According to r2SCAN+D3(BJ), Si substituting for O in ferroelectric LiTaO3 [R3c] (1 in 24) has a substitution energy of 9.66 eV.

At the PET-OMat-S (machine-learned potential) level, Hf replacing Cu in cubic Cu3N [Pm-3m] (1 in 24) shows a substitution energy of -0.20 eV.

According to PET-MAD-S 1.6 (machine-learned potential), Cu replacing Ag in tetragonal SnGa6Ag [P4/mmm] (1 in 4) has a substitution energy of 0.15 eV.

At the r2SCAN meta-GGA level, La substituting for Ba in BaCaZnSe3 [Cmcm] (1 in 6) shows a substitution energy of 1.28 eV.

According to SG4, Ag replacing As in tetragonal Cu3AsSe4 [I-42m] (1 in 4) has a substitution energy of 0.57 eV.

According to r2SCAN meta-GGA, Co replacing Cu in tetragonal Al10Cu2Pt3 [I4/mmm] (1 in 4) has a substitution energy of -0.02 eV.

According to DFT-LDA, Si replacing N in monoclinic Ga4NP2As [Cm] (1 in 4) (remark: doubtful: it includes the strain energy of another functional's geometry) has a substitution energy of 1.39 eV.

According to HSE06 hybrid DFT, Ga substituting for Hg in MgHgZn2Se4 [Cm] (1 in 4) has a substitution energy of 0.31 eV.

According to r2SCAN+D3(BJ)-ATM, N substituting for O (next to 1 Cd and 3 Zn) in Mg2CdZnO4 [P3m1] (1 in 16) (remark: doubtful: it includes the strain energy of another functional's geometry) has a substitution energy of 4.64 eV.

According to HSE06 hybrid DFT, Cd replacing Zn in tetragonal ZnNi2V [P4/mmm] (1 in 8) (remark: doubtful: it includes the strain energy of another functional's geometry) has a substitution energy of 1.08 eV.

According to DFT (PBEsol), Cu replacing Co (site 1 of 3) in monoclinic Co3FeB4 [Pm] (1 in 12) has a substitution energy of 1.09 eV.

At the r2SCAN meta-GGA level, Sb replacing Si in hexagonal Hf5Si3 [P6_3/mcm] (1 in 12) shows a substitution energy of 0.91 eV.

At the r2SCAN+SOC level, In substituting for Ag in MoPd9Ag2 [P4/mmm] (1 in 4) shows a substitution energy of -1.83 eV.

At the DFT-LDA level, P replacing Te in cubic Cu3MoTe4 [P-43m] (1 in 16) (remark: doubtful: it includes the strain energy of another functional's geometry) shows a substitution energy of -0.47 eV.

According to MACE-MPA-0 (machine-learned potential), S replacing Se in trigonal Sn3SeTe2 [P-3m1] (1 in 4) has a substitution energy of 0.08 eV.

According to DFT (PBEsol), As substituting for Sb in In4P3Sb [Amm2] (1 in 4) has a substitution energy of -0.45 eV.

According to DFT-LDA, Co replacing Al (next to 1 N) in triclinic Al2In6N5P3 [P1] (1 in 4) (remark: doubtful: it includes the strain energy of another functional's geometry) has a substitution energy of 2.03 eV.

According to MACE-MPA-0 (machine-learned potential), Re replacing Cu in hexagonal SnCu3 [P6_3/mmc] (1 in 18) has a substitution energy of 1.42 eV.

According to rVV10, Ni replacing Ag in monoclinic AgNCO [P2_1/m] (1 in 8) has a substitution energy of 0.60 eV.

At the PET-OMat-S (machine-learned potential) level, Sc replacing Li (site 1 of 2) in hexagonal LiO [P6_3/mmc] (1 in 16) shows a substitution energy of -3.33 eV.

According to BEEF-vdW, Zn substituting for Fe in Nb2Fe3Co [P63/mmc] (1 in 18) (remark: doubtful: it includes the strain energy of another functional's geometry) has a substitution energy of 0.29 eV.

According to DFT (PBEsol), Au replacing Pt in orthorhombic PtCoFe6 [Pmmm] (1 in 4) has a substitution energy of 1.02 eV.

According to HSE06 hybrid DFT, Zr substituting for Sr in SrZn5 [P6/mmm] (1 in 6) has a substitution energy of 0.64 eV.

At the DFT-LDA level, Ge substituting for Al in cubic Laves phase LaAl2 [Fd-3m] (1 in 16) (remark: doubtful: it includes the strain energy of another functional's geometry) shows a substitution energy of -0.28 eV.